First-principles data

According to SOGGA, tetragonal Ni2Co2GeSi (P4mm) has a net magnetic moment of 0.10 μB/atom.

According to DFT-HSE06, hexagonal CdKSb (P63/mmc) has a formation energy of -0.47 eV/atom.

According to DFT-PBEsol, tetragonal Ga2MoTi3 (P4/mmm) has an elastic constant C33 of 199.8 GPa, an elastic constant C44 of 65.50 GPa, a Drude plasma energy (mean over directions) of 2.300 eV, a Drude plasma energy (in the basal plane) of 2.510 eV, a resistivity times mean free path, ρλ (mean over directions) of 24.32 10⁻¹⁶ Ω m² and a resistivity times mean free path, ρλ (in the basal plane) of 19.95 10⁻¹⁶ Ω m².

At the rSCAN level, CsLiZnTe2 (I-4m2) shows a volume of 31.7 Å³/atom.